First-principles data

Compound  System  Method  Remark  Length of the Cl-Al bond to the substrate [Å]  Shortest Cl–Ru_surf bond distance [Å]  Maximum bond length r_max(Cl–Ru_surf) [Å]  Δz above the uppermost heavy atom of the adsorbate-free surface [Å]
bare RuAl(110)  Cl atom (bonded to Al and 2 Ru of the surface; one of 2 alike) of reacted WCl6 (split into Cl4W (on Al and Ru) and 2 × Cl (on Al and Ru)), coverage 1.00 per nm²  r2SCAN+rVV10  other products may be lower  2.39  2.47  2.51  1.9